formula & case & method & remark & Hirshfeld moment of Al [μB] & net spin moment [μB] \\
\hline
one Al atom on free-standing monolayer 1H-WS2 with O in place of one S of the upper face & where it lands from above & r2SCAN+rVV10 & the spin state depends on the k-mesh & 0.00 & 1 \\
isolated Al atom on suspended defect-free single-layer 2H-WSe2, strained 6% biaxially in tension & where the adatom comes to rest & r2SCAN+rVV10 & the spin state depends on the k-mesh & 0.01 & 1 \\
single Al adatom on free-standing pristine graphene under 4% biaxial tensile strain & where the adatom comes to rest & r2SCAN+rVV10 & the spin state depends on the k-mesh & 0.00 & 0 \\